First-principles data

Pr3Au5In (Pmn21), (013) surface, slab: large by learned potential, on a structure that it relaxed and DFT didn't => oxygen adsorption energy predicted by a machine-learning interatomic potential on a structure optimised by the potential rather than by DFT -2.01 eV
Pt3Te2 (R32), (10-11) surface, slab: large by learned potential, on a structure that it relaxed and DFT didn't => oxygen adsorption energy predicted by a machine-learning interatomic potential on a structure optimised by the potential rather than by DFT 2.22 eV, OH adsorption energy from a machine learning potential (structure relaxed with that potential, not DFT) 0.92 eV, OOH adsorption energy from a machine learning potential (structure relaxed with that potential, not DFT) 4.29 eV
Zr3TaC2N2 (R-3m), (01-18) surface, slab: large by learned potential, on a structure that it relaxed and DFT didn't => oxygen adsorption energy predicted by a machine-learning interatomic potential on a structure optimised by the potential rather than by DFT -0.57 eV
rhombohedral Fe₈Ga(101̄1) surface (R3̄), slab: large by learned potential, on a structure that it relaxed and DFT didn't => oxygen adsorption energy predicted by a machine-learning interatomic potential on a structure optimised by the potential rather than by DFT -1.01 eV